compound  symmetry  method  result
monoclinic C₇H₅CdN₃S₂  P2₁/c  r²SCAN+rVV10  elastic tensor component C46 1.0 GPa
tetragonal SrCaZn  P4/mmm  DFT-r2SCAN  maximum ρλ over the transport axes 20.1 ×10⁻¹⁶ Ω m²
Zr4Au3  I4/mmm  DFT-r2SCAN  position of the reflectivity dip 570 nm; dip reflectivity R_dip 52 %
orthorhombic La₂MoC₂  Pnma  DFT-r2SCAN  real part of the dielectric constant at a wavelength of 633 nm 1.7; imaginary dielectric function ε2(633 nm) 13